DFT results

Crystal; Symmetry; Case; Functional; Remark; Bulk modulus K [GPa]; expt.
monoclinic TiZrHf2N4; #10; -; PET-OMat-S (machine-learned potential); -; 244; -
orthorhombic Ni2PdIr3Fe2; #25; -; PET-OMat-S (machine-learned potential); not the ground state; 171; -
trigonal SnSeTe; #156; on the lattice of PtSeTe; rev-vdW-DF2; -; 122; -
orthorhombic ZnNi2Zr2Ge; #38; -; MACE-MPA-0 (machine-learned potential); -; 129; -
rhombohedral Be3Hg2S2Se3; #160; -; PET-OMat-S (machine-learned potential); -; 59; -
cubic AlGaO3; #221; -; MACE-MPA-0 (machine-learned potential); -; 151; -
trigonal Zn2MgO3; #156; -; MACE-MPA-0 (machine-learned potential); -; 128; -
LiCaSb; P4/nmm; -; PBEsol; -; 39; -
cubic Ga4Sb3P; #215; -; SevenNet-0 (machine-learned potential); -; 45; -
rhombohedral Co3VGeSi3; #146; -; MACE-MPA-0 (machine-learned potential); -; 194; -
LiNaTa2O6; R3; -; SevenNet-l3i5 (machine-learned potential); -; 104; -
B1 CdSe; -; -; RPBE; -; 54; bulk modulus = 74 GPa (6-coordinate, high-pressure phase)
trigonal Zn3Cd3TeS2Se3; #157; -; Stillinger-Weber (force field); -; 65; -
tetragonal AgKO; #139; -; PET-OMAD-S (machine-learned potential); -; 31; -
Zn2SeTe; P3m1; -; Stillinger-Weber (force field); -; 78; -
rhombohedral perovskite CsGeBr3; -; -; PBEsol; -; 16; -
CsCl-type RhY; -; -; PBEsol; -; 121; -
trigonal HfTlCsF6; #156; -; WC; -; 32; -
monoclinic ZnCd5S5Se; #3; -; SevenNet-l3i5 (machine-learned potential); -; 54; -
In2PSb; P-4m2; -; LDA; -; 56; -
rhombohedral BiSbSTe2; #160; -; PBE+D3(BJ); -; 40; -
tetragonal PbTiBa2O6; #123; -; MACE-MPA-0 (machine-learned potential); -; 123; -
tetragonal FeTe; P4/nmm; -; rVV10; doubtful: the cells may be in different spin or electronic states, so their differences needn't come from the stated change; 43; -
Al2PAs; P-4m2; -; PET-OMAD-S+D3(BJ) (machine-learned potential); -; 80; -
In2GaSb3; P3m1; -; PBEsol; -; 45; -
cubic AlNi2Ti; #225; -; r2SCAN; -; 181; -
rhombohedral AlGaN2; #160; on the lattice of InAlN2; PBE; -; 81; -
BiNbBr8; C2/m; -; PBE+D3(BJ); -; 13; -
rhombohedral Cu3NaOS; #160; -; PBE+U+D3; -; 44; -
GeSSe; P21/m; -; LDA; -; 49; -
Al4Se3S; P3m1; -; PBE+D3(BJ); -; 32; -
In3BP4; P-43m; -; PBE; -; 74; -